{"formula": "model SiOCH: methylated a-SiO2, 2.8 Si-CH3 nm⁻², 1.4 OH nm⁻²", "case": "AlCl3 adsorbed on a full inhibitor layer of (dimethylamino)trimethylsilane (bound by SiMe3(NMe2) + H* → SiC3H9* + C2H7N; 0.7 per nm²), 1.45 nm² surface unit cell", "xc": "transition-state theory on rev-vdW-DF2//r2SCAN+rVV10", "remark": "not checked against measurements; one patch of a glass that a learned potential made; the slab may have a lower form; with estimated vibrations", "Arrhenius activation energy of molecular desorption at 250 °C [eV]": 0.98, "log10(k_des/s⁻¹) for molecular desorption at 150 °C": 6.3, "log10(k_des/s⁻¹) for molecular desorption at 250 °C": 8.6, "log10(k_des/s⁻¹) for molecular desorption at 350 °C": 10.1}
{"formula": "amorphous Si3N4 with surface densities of 4.3 NH2 and 4.3 NH per nm²", "case": "HfCl4 adsorbed on a full inhibitor layer of butyltrihydroxysilane (bound by Si(nBu)(OH)3 + NH2* → SiC4H11O3* + NH3; 3.4 per nm²), 1.16 nm² surface unit cell", "xc": "transition-state theory on ωB97M-V//r2SCAN+rVV10", "remark": "not checked against measurements; it binds more strongly between the inhibitors; one patch of a glass that a learned potential made; rates may be too high at low temperature; the slab has a lower form; with estimated vibrations", "Arrhenius activation energy of molecular desorption at 250 °C [eV]": 1.37, "log10(k_des/s⁻¹) for molecular desorption at 150 °C": 2.5, "log10(k_des/s⁻¹) for molecular desorption at 250 °C": 5.6, "log10(k_des/s⁻¹) for molecular desorption at 350 °C": 7.7}
{"formula": "clean Cu(111) surface", "case": "dichlorobis(cyclopentadienyl)hafnium adsorbed on a full inhibitor layer of acetic acid (bound by AcOH → C2H3O2* + ½ H2; 6.7 per nm²), less one molecule per cell,, 1.48 nm² surface unit cell", "xc": "transition-state theory on r2SCAN+rVV10", "remark": "not checked against measurements; the inhibitors move aside, over an unknown barrier; with estimated vibrations", "Arrhenius activation energy of molecular desorption at 250 °C [eV]": 0.57, "log10 of the attempt frequency for molecular desorption in s⁻¹ at 250 °C": 17.6, "log10(k_des/s⁻¹) for molecular desorption at 150 °C": 10.8, "log10(k_des/s⁻¹) for molecular desorption at 250 °C": 12.2, "log10(k_des/s⁻¹) for molecular desorption at 350 °C": 13.0}
{"formula": "amorphous Al2O3 with 7.2×10¹⁴ OH/cm²", "case": "bis(ethylbenzene)molybdenum adsorbed on a full inhibitor layer of aniline (bound by aniline + OH* → C6H6N* + H2O; 4.5 per nm²), less one molecule per cell,, 1.11 nm² surface unit cell", "xc": "transition-state theory on r2SCAN+rVV10", "remark": "not checked against measurements; one patch of a glass that a learned potential made; the slab has a lower form; with estimated vibrations", "Arrhenius activation energy of molecular desorption at 250 °C [eV]": 0.77, "log10 of the attempt frequency for molecular desorption in s⁻¹ at 250 °C": 18.4, "log10(k_des/s⁻¹) for molecular desorption at 150 °C": 9.2, "log10(k_des/s⁻¹) for molecular desorption at 250 °C": 11.0, "log10(k_des/s⁻¹) for molecular desorption at 350 °C": 12.2}
{"formula": "clean W(110) surface", "case": "bis(tert-butylimido)bis(dimethylamido)molybdenum adsorbed on a full inhibitor layer of 3-hexyne (bound by hexyne → C6H9* + ½ H2; 3.4 per nm²), 1.48 nm² surface unit cell", "xc": "transition-state theory on optB88-vdW//r2SCAN+rVV10", "remark": "not checked against measurements; its electronic state is in doubt; with estimated vibrations", "Arrhenius activation energy of molecular desorption at 250 °C [eV]": 0.97, "log10(k_des/s⁻¹) for molecular desorption at 150 °C": 8.2, "log10(k_des/s⁻¹) for molecular desorption at 250 °C": 10.4, "log10(k_des/s⁻¹) for molecular desorption at 350 °C": 11.9}
{"formula": "clean Ru(0001) surface", "case": "dicobalt hexacarbonyl tert-butylacetylene adsorbed, 1.01 nm² surface unit cell", "xc": "transition-state theory on rev-vdW-DF2//r2SCAN+rVV10", "remark": "this method missed its lab check on desorption; the adsorbed molecule has a nearly broken bond", "Arrhenius activation energy of molecular desorption at 250 °C [eV]": 6.45, "log10(k_des/s⁻¹) for molecular desorption at 150 °C": -53.6, "log10(k_des/s⁻¹) for molecular desorption at 250 °C": -38.9, "log10(k_des/s⁻¹) for molecular desorption at 350 °C": -29.0, "log10(k_des/s⁻¹) for molecular desorption at 450 °C": -21.8}
{"formula": "amorphous HfO2 with 6.7 OH per nm²", "case": "butylphosphonic acid adsorbed, 1.19 nm² cell", "xc": "transition-state theory on rev-vdW-DF2//r2SCAN+rVV10", "remark": "not checked against measurements; one patch of a glass that a learned potential made", "Arrhenius activation energy of molecular desorption at 250 °C [eV]": 1.91, "log10(k_des/s⁻¹) for molecular desorption at 150 °C": -1.9, "log10(k_des/s⁻¹) for molecular desorption at 250 °C": 2.5, "log10(k_des/s⁻¹) for molecular desorption at 350 °C": 5.4, "log10(k_des/s⁻¹) for molecular desorption at 450 °C": 7.5}
{"formula": "TiN(111), with a full layer of O in the places of the next N, and H on one O in three", "case": "tricarbonyl(trimethylenemethane)ruthenium adsorbed, 0.93 nm² cell", "xc": "transition-state theory on rev-vdW-DF2//r2SCAN+rVV10", "remark": "not checked against measurements", "Arrhenius activation energy of molecular desorption at 250 °C [eV]": 0.49, "log10(k_des/s⁻¹) for molecular desorption at 150 °C": 11.3, "log10(k_des/s⁻¹) for molecular desorption at 250 °C": 12.5}
{"formula": "clean Mo(110) surface", "case": "MoCl5 adsorbed on a full inhibitor layer of methanethiol (bound by MeSH → CH3S* + ½ H2; 7.8 per nm²), less one molecule per cell,, 1.54 nm² surface unit cell", "xc": "transition-state theory on rev-vdW-DF2//r2SCAN+rVV10", "remark": "not checked against measurements; each molecule is taken to wait as the bound ion; the adsorbed precursor is ionized, so this holds only at about one per cell; with estimated vibrations", "Arrhenius activation energy of molecular desorption at 400 °C [eV]": 1.91, "log10(k_des/s⁻¹) for molecular desorption at 250 °C": -1.6, "log10(k_des/s⁻¹) for molecular desorption at 400 °C": 2.5, "log10(k_des/s⁻¹) for molecular desorption at 550 °C": 5.1}